Simulation summary

formula, space group, case, functional, remark, result, lab value
tetragonal AgAlGeO4, I-4, ε_biax = +1.2% in the (001) plane, SCAN, doubtful, harmonic mean of the directional hole effective masses 3.861 m₀, -
orthorhombic HfZr2SiO8, Pmmn, -, TPSS, -, harmonic mean of the directional hole effective masses 2.210 m₀, -
rhombohedral Li3SbS3, R-3, ε_biax = -1% in the (0001) plane, DFT (PBEsol), -, harmonic mean of the directional hole effective masses 0.964 m₀; strain-induced change in total energy 0.988 meV atom⁻¹; mean biaxial stress (tension positive) -0.701 GPa, -
triclinic Ba2Cu2Cd2Te5, P1, P = 1.5 GPa, DFT (PBEsol), -, harmonic mean of the directional hole effective masses 0.359 m₀, -
C4Br6, C2/m, -, r²SCAN+rVV10, -, harmonic mean of the directional hole effective masses 1.767 m₀, -
MoO3-II, -, -, DFT (r2SCAN), doubtful, harmonic mean of the directional hole effective masses 1.710 m₀, -
orthorhombic CTe2, Pbcn, "(001) plane strained biaxially by +1.6%, remaining dimensions unchanged", rVV10, doubtful, harmonic mean of the directional hole effective masses 0.349 m₀, -
cubic Rb2MgCdF6, Fm-3m, -, hybrid DFT (HSE06), doubtful: two programs disagree under PBEsol, harmonic mean of the directional hole effective masses 7.236 m₀, -
SeO2, P212121, +3.6% shear strain between [100] and [001], MGGAC, -, harmonic mean of the directional hole effective masses 7.346 m₀, -
gamma-Si3N4, -, +1.6% axial strain along [110] at fixed cross-section, DFT (PBEsol), -, harmonic mean of the directional hole effective masses 0.751 m₀; strain-induced change in total energy 4.346 meV atom⁻¹; axial stress under uniaxial loading (tensile positive) 10.63 GPa, -
tetragonal Cs2HAuBr6, I4/mmm, -, DFT (PBEsol), doubtful, harmonic mean of the directional hole effective masses 1.356 m₀, -
wurtzite ZnSe, P6_3mc, -, DFT (LDA), -, harmonic mean of the directional hole effective masses 0.250 m₀, "ZnSe (zincblende, F-43m): hole mass 0.6 m_e (300 K)"